compound	space group	theory	magnetic moment [μB/atom]
CsSc₁₂Ga₆Te₁₂	P6̄2m, #189	r2SCAN+rVV10	0.0
KTh₂Ga₂Sn₂N₂	R3̄m, #166	r2SCAN+rVV10	0.0
Sc₂Ti₃N₆	C2/m, #12	r²SCAN	0.0
RaTiO₃	Pbcm, #57	HSE06	0.0
FeTi₃O₈	Immm, #71	r2SCAN+U	0.0
HfTi3O8	P2/c	HSE06	0.0
Mn₄VN₅	P6₃/mmc, #194	r²SCAN	0.0
CdZn3SeS3	Cm	r²SCAN	0.0
Ba₃Sn₂As₄	P2₁/c, #14	r2SCAN+rVV10	0.0
Cs5YV2O8Te	P63/mmc	r²SCAN	0.0
Sc₈Ti₁₃C₁₉	P3̄, #147	r²SCAN	0.0
Li2TeO4	P21/c	r2SCAN+rVV10	0.0